Al-Mo compound Al5Mo (#167), Mo-on-Al antisite (Mo_Al), the 18e Al site / PBEsol + dilute-defect thermodynamics (remark: not checked against measurements) / effective formation energy at low temperature (stoichiometric crystal) 2.17 eV